Computed values

Task: estimate the r2SCAN result for ordered In0.5Ga0.25Al0.25Sb0.75As0.25 (P1, triclinic).
Answer: formation energy -0.29 eV/atom

Q: What does HSE06 give for Cu3AgCl4 (I-42m, tetragonal)?
A: The volume is 21.9 Å³/atom.

Q: What does PBEsol give for Ag2Pb2S3 (C2/m, monoclinic)?
A: The shear modulus (Hill average) is 15.73 GPa, the Young's modulus (Hill average) is 41.29 GPa, the Poisson's ratio (Hill average) is 0.313, the longitudinal speed of sound in a polycrystal is 2.814 km/s and the transverse speed of sound in a polycrystal is 1.468 km/s.

Task: estimate the PET-OMAD-S (machine-learned potential) result for In4P3Te (Pm-3m).
Answer: elastic Debye temperature 278.9 K